PBEsol gives Mo2RhNi (Pmmm) a density of states within about 0.4 eV of the Fermi energy of 0.808 states/eV per atom.
HSE06 gives a neutral Ca vacancy in CaZn4Ge3 (P4/mmm) (32-atom cell) a density of states within about 0.4 eV of the Fermi energy of 0.178 states/eV per atom.
r²SCAN predicts that TiPt₆In (P4/mmm, tetragonal) has a density of states within about 0.4 eV of the Fermi energy of 0.479 states/eV per atom.
GAM gives Mn substituting for Ni (site 2 of 2) in TiCoNi6 (P4/mmm) (1 in 24) a density of states within about 0.4 eV of the Fermi energy of 1.010 states/eV per atom, a spin polarisation near the Fermi level of -69.66 %, a total magnetic moment per cell of 19.01 μ_B and a largest local magnetic moment (spin contribution) of 3.387 μ_B.
r²SCAN predicts that Au₉Cu₈Ag (Cm, monoclinic) (far pair) has a density of states within about 0.4 eV of the Fermi energy of 0.294 states/eV per atom.
PBEsol gives Zr₅NbC₅ (C2/m, monoclinic) (remark: doubtful: it relaxed to a cell whose proportions differ from the given one's by over 8%) a density of states within about 0.4 eV of the Fermi energy of 0.334 states/eV per atom.
r2SCAN+SOC predicts that a neutral Se vacancy (VSe) in Ni₃InSnSe₂ (R3̄m, rhombohedral) (28-atom cell) has a density of states within about 0.4 eV of the Fermi energy of 0.552 states/eV per atom.
PBEsol predicts that a neutral Ba interstitial (Baᵢ) in BaLaFeO₄ (I4mm, tetragonal) (35-atom cell) has a density of states within about 0.4 eV of the Fermi energy of 0.283 states/eV per atom, a spin polarisation near the Fermi level of -56.67 %, a total magnetic moment per cell of 16.32 μ_B and a largest local magnetic moment (spin contribution) of 2.737 μ_B.